DFT results

Ag7AuAlGeSb (Cm)
functional: r²SCAN+rVV10
remark: doubtful: it includes the strain energy of another functional's geometry
enthalpy of mixing ΔH_mix from the Cm end members Ag7AuAl2Sb and Ag7AuGe2Sb: 1.738 meV atom⁻¹